Computed values

Cs2Pt3S4 in Fmmm / HSE / calculated least direct gap: 2.75 eV
RaNiSi(103) in Pnma, orthorhombic, nonmagnetic calculation / r²SCAN / surface energy: 0.7 J/m²
ScHf2S6 in R-3m / r²SCAN / net magnetic moment: 0.0 μB per atom
BP, doped with 10^17.11 cm⁻³ C, grown at 1100 °C with anion share 0 and 10^−1 bar of hydrogen, annealed at 700 °C / VASP (PBEsol) / log10 of the holes per cm³: 17.06 / acceptor level: 0.0616 eV / log10 of the compensating charge per cm³: 14.92 / supersaturation: -0.279 eV